Crystal  Space group  Case  Functional  Result
orthorhombic Cu2GeS3 (copper germanium sulphide)  Imm2, orthorhombic  B-on-Ge substitution (BGe), sublattice concentration 1/5  hybrid DFT (HSE06)  near-Fermi-level density of states (DOS, window half-width ≈ 0.4 eV) 0.144 states/eV per atom
tetragonal MnNiCd6  P4/mmm, tetragonal  -  DFT (LDA)  near-Fermi-level density of states (DOS, window half-width ≈ 0.4 eV) 0.461 states/eV per atom; spin polarisation of the electronic states near the Fermi level -22.26 %; maximum local spin moment 3.507 μB
orthorhombic UWB4  Cmmm, orthorhombic  neutral U vacancy (VU), supercell size: 24 atoms  HISS  near-Fermi-level density of states (DOS, window half-width ≈ 0.4 eV) 0.148 states/eV per atom; spin polarisation of the electronic states near the Fermi level 32.59 %; maximum local spin moment 1.764 μB
tetragonal Zr5Ag  P4/mmm, tetragonal  neutral Zr on the Ag site (ZrAg), supercell size: 24 atoms  HISS  near-Fermi-level density of states (DOS, window half-width ≈ 0.4 eV) 0.940 states/eV per atom
monoclinic Zr5N5O2  C2/m, monoclinic  neutral N vacancy (VN) (4-fold site), supercell size: 36 atoms  hybrid DFT (HSE06)  near-Fermi-level density of states (DOS, window half-width ≈ 0.4 eV) 0.116 states/eV per atom
TiPt8  I4/mmm  Li substituting for Pt (next to 11 Pt and 1 Ti), 4.17% Li  DFT (PBEsol)  near-Fermi-level density of states (DOS, window half-width ≈ 0.4 eV) 0.743 states/eV per atom
hexagonal YNi3AlB  P6/mmm, hexagonal  -  BEEF-vdW  near-Fermi-level density of states (DOS, window half-width ≈ 0.4 eV) 0.617 states/eV per atom
monoclinic TiSnPt2Se8  C2/m, monoclinic  neutral Pt on the Se site (PtSe) (site 3 of 4), supercell size: 24 atoms  DFT (LDA)  near-Fermi-level density of states (DOS, window half-width ≈ 0.4 eV) 0.364 states/eV per atom